Simulation summary

crystal, space group, case, theory, remark, result
Ba2ZnN2 (001)/PbS (100), -, -, r2SCAN+rVV10 with HSE06 band edges, this method missed its lab check, E_c(Ba2ZnN2) - E_c(PbS) 0.21 eV
Au2CuCa5, #55, -, r2SCAN, -, electric field gradient V_zz at Au 3.60 ×10²¹ V/m²; quadrupole asymmetry parameter for gold 0.64
LaTeS, #129, -, r2SCAN+rVV10, -, luminous transmittance T_lum for a 10 nm thin film 61 %
Tl3SbS3, #160, antimony vacancy (V_Sb), HSE06, -, charge-state transition level (-/3-) referenced to the VBM 1.32 eV; charge-state transition level (-/3-) under the CBM 0.61 eV
Tl (0001) bonded to PbF2 (110), -, -, r2SCAN+rVV10, -, vertical distance across the interface 2.96 angstrom
TiGa4O8, #12, "chlorine substitutional on oxygen (Cl_O), Wyckoff 4i, x = 0.44, y = 0, z = 0.08, growth conditions giving the defect its lowest formation energy", r2SCAN with HSE06 band edges, further charges may be stable, defect formation energy E^f for a mid-gap Fermi level -0.39 eV
GaBiSr2O6, #87, hole carriers, HSE06 with spin–orbit coupling, -, 900 K Seebeck coefficient when doped to 1e+18 carriers per cubic centimeter 866 μV K⁻¹; 900 K Seebeck coefficient when doped to 1e+19 carriers per cubic centimeter 668 μV K⁻¹; 900 K Seebeck coefficient when doped to 1e+20 carriers per cubic centimeter 469 μV K⁻¹; 900 K Seebeck coefficient when doped to 1e+21 carriers per cubic centimeter 272 μV K⁻¹
Ru2CaSr3O9, #14, -, r2SCAN, -, minimum magnon velocity v_min 13 km/s
RhCoSc2, #123, -, r2SCAN with spin–orbit coupling, -, m_orb(Sc) for M ∥ c -0.007 μB; orbital moment per Rh atom (M ∥ a) 0.007 μB
MnCaTeO6, #163, -, r2SCAN with spin–orbit coupling, -, orbital moment μ_L of Mn for spins parallel to [−0.04 0 1] -0.014 μB; orbital moment μ_L of Mn for spins parallel to [1 0 0.01] -0.014 μB
ZnCu2Sr2O2Se2, #139, -, HSE06 with spin–orbit coupling, -, intrinsic electrical conductivity in the a direction divided by the relaxation time at 900 K 5.5e-05 ×10¹⁸ per Ω m s; c-axis electrical conductivity per relaxation time σ/τ of the undoped material at 900 K 5.2e-05 ×10¹⁸ per Ω m s
hexagonal CdS (0001)A/rhombohedral Al2O3 (0001), -, -, r2SCAN+rVV10 with HSE06 band edges, -, E_v(CdS) - E_v(Al2O3) 1.41 eV; E_c(CdS) - E_c(Al2O3) -4.60 eV